Simulation summary

In2AlNP2 [#156], at a pressure of 4.5 GPa by optB88-vdW => density of states within about 0.2 eV of the Fermi level 0.085 states/eV per atom